Formula & System & Theory & Remark & Thermochemical threshold at 0 K [eV] \\
\hline
gas-phase dissociative electron attachment e⁻ + Fe(cod) → Fe⁻ + cod & cod: 1,5-cyclooctadiene & PBE0-D3(BJ)//ωB97X-D3(BJ) & not checked against measurements & 0.85 \\